{"compound": "4H-SiC", "space_group": "P63mc", "system": "Mn on Si's site, 4H polytype, charge +1, spin 1, on the hexagonal site of Si, about C3v symmetry, nucleus: Mn with 4 C at 1.91 to 1.92 Å, part of the defect and with the most spin", "method": "PBEsol on HSE06 geometries", "remark": "may be spin-contaminated", "net spin on the atom (in its Voronoi cell) [electrons]": 2.035}
{"compound": "Si (elemental silicon)", "system": "complex formed by a substitutional As impurity and a monovacancy, charge 0, spin 1/2, about Cs symmetry, nucleus: Si with 4 Si at 2.36 Å, 5.91 Å from the atom with the most spin", "method": "HSE06 hybrid DFT", "net spin on the atom (in its Voronoi cell) [electrons]": 0.015, "net s spin on the atom (in its PAW sphere) [electrons]": 0.001, "net p spin on the atom (in its PAW sphere) [electrons]": 0.005, "net d spin on the atom (in its PAW sphere) [electrons]": 0.001}
{"compound": "HfSiO4", "space_group": "I41/amd", "system": "vacancy of Hf, charge +2, spin 1, about C2 symmetry, nucleus: Si with 4 O at 1.57 to 1.72 Å, 3.37 Å from the atom with the most spin, mean of 2 alike", "method": "PBEsol on HSE06 geometries", "remark": "the state is in doubt", "net spin on the atom (in its Voronoi cell) [electrons]": -0.001}
{"compound": "α-aluminum(III) oxide", "space_group": "R-3c, rhombohedral", "system": "N interstitial defect, charge +1, spin 1, about C1 symmetry, nucleus: Al with 5 O at 1.78 to 2.00 Å and 1 N at 1.90 Å, 1.9 Å from the atom with the most spin", "method": "DD-PBE0 on HSE06 geometries", "remark": "a lower, rearranged state exists; the ground state is unsure", "net spin on the atom (in its Voronoi cell) [electrons]": 0.031}
{"compound": "beta-Si3N4", "space_group": "P63/m", "system": "Sn on Si's site, charge -1, spin 1/2, about Cs symmetry, nucleus: Sn with 4 N at 2.03 to 2.11 Å, part of the defect and with the most spin", "method": "r²SCAN on HSE06 geometries", "remark": "this charge is never the stable one", "net spin on the atom (in its Voronoi cell) [electrons]": 0.401}
{"compound": "monoclinic hafnium(IV) oxide", "space_group": "P2_1/c, monoclinic", "system": "O vacancy, charge +1, spin 1/2, on the O site with 3 Hf at a mean 2.08 Å, about C1 symmetry, nucleus: Hf with 7 O at 2.04 to 2.24 Å, 6.25 Å from the atom with the most spin", "method": "DD-PBE0 on HSE06 geometries", "net spin on the atom (in its Voronoi cell) [electrons]": 0.004}
{"compound": "zinc-blende SiGe", "system": "complex formed by a Ge vacancy and a F interstitial defect, an ordered alloy, charge -1, spin 1, about Cs symmetry, nucleus: Si with 4 Ge at 2.40 to 2.42 Å, 2.42 Å from the atom with the most spin, mean of 2 alike, the higher in isotropic coupling's size of 2 such", "method": "r²SCAN on HSE06 geometries", "net spin on the atom (in its Voronoi cell) [electrons]": 0.053}
{"compound": "GaAs (gallium monoarsenide)", "system": "complex formed by an As vacancy and a Ga vacancy, charge +1, spin 1/2, about Cs symmetry, nucleus: Ga with 4 As at 2.44 to 2.50 Å, 5.91 Å from the atom with the most spin, mean of 2 alike", "method": "DD-PBE0 on HSE06 geometries", "remark": "sensitive to the k-mesh", "net spin on the atom (in its Voronoi cell) [electrons]": 0.021}
{"compound": "α-quartz silicon(IV) oxide", "system": "complex formed by a F-for-O substitution and a P-for-Si substitution, charge -1, spin 1/2, about C1 symmetry, nucleus: F with 1 Si at 1.69 Å, part of the defect, 2.64 Å from the atom with the most spin", "method": "HSE06 hybrid DFT", "remark": "this charge is never the stable one", "net spin on the atom (in its Voronoi cell) [electrons]": 0.042, "net s spin on the atom (in its PAW sphere) [electrons]": 0.002, "net p spin on the atom (in its PAW sphere) [electrons]": 0.025}
{"compound": "sinoite (disilicon dinitride oxide)", "system": "complex formed by a N vacancy and a Si vacancy, charge 0, spin 1/2, about C1 symmetry, nucleus: Si with 1 O at 1.63 Å and 3 N at 1.72 to 1.73 Å, 3.71 Å from the atom with the most spin", "method": "r²SCAN on HSE06 geometries", "net spin on the atom (in its Voronoi cell) [electrons]": 0.001}
{"compound": "bixbyite In2O3", "space_group": "Ia-3", "system": "F on O's site next to a vacancy of In, charge -1, spin 1/2, on the In site with 6 O at a mean 2.19 Å, about C1 symmetry, nucleus: In with 6 O at 2.11 to 2.27 Å, 2.27 Å from the atom with the most spin", "method": "DD-PBE0 on HSE06 geometries", "remark": "this charge is never the stable one", "net spin on the atom (in its Voronoi cell) [electrons]": -0.005}